Computed values

r²SCAN predicts that Ta2AlC MAX phase in P63/mmc (-2% biaxial strain in the (11-20) plane) has a lowest zone-centre optic mode frequency (negative when imaginary) of 69.75 cm-1.
PBEsol gives Mg2ZnS3 in Cc (on the lattice of Mg2ZnSe3) a lowest zone-centre optic mode frequency (negative when imaginary) of 83.86 cm-1.